r2SCAN+rVV10//rev-vdW-DF2 run on *SiFCH3 → *SiCH3 + *F on the Co/Si-terminated CoSi(100) facet (remark: not checked against measurements; the slab's lower magnetic state isn't used) finished: ΔE_rxn (species adsorbed separately) = 0.14 eV